Computed values

Within r²SCAN on r²SCAN+rVV10 geometries, a surface O atom (bonded to 2 H and Hf; donating an H bond to O; 0.2 Å below the adsorbate-free surface's top heavy atom) beside intact adsorbed RuO4 on hydroxylated monoclinic (-111) HfO$_{2}$ with surface densities of 2.3 × 10¹⁴ cm⁻² terminal OH, 2.3 × 10¹⁴ cm⁻² bridging OH and 2.3 × 10¹⁴ cm⁻² H$_{2}$O (surface coverage 0.76 nm⁻²) (remark: a bond of the surface opens) is found to have a Bader charge of O (ground state) of -1.31 e and a Bader charge of O (with the core hole, counting its charge) of -0.98 e.
An O atom (in C5H5O3Ru; bonded to 2 O) of the adsorbed product of the step O-Ru(C5H5)* + O3 → O-Ru(C5H5O3)* (earlier: RuCp2 binds at O-H and loses Cp as CpH) on α-cristobalite SiO$_{2}$ (101) with silanol number α$_{OH}$ = 4.9 nm⁻² (single silanols) (surface coverage 0.61 nm⁻²) was studied in r²SCAN on r²SCAN+rVV10 geometries (remark: the product may have lower forms; less sure, as electrons probably drifted into a level that the hole pulls down), where its Bader charge of O (with the core hole, counting its charge) equals 0.03 e and its adsorbate's gain of Bader electrons with the core hole (which overstates the charge transfer) equals 0.14.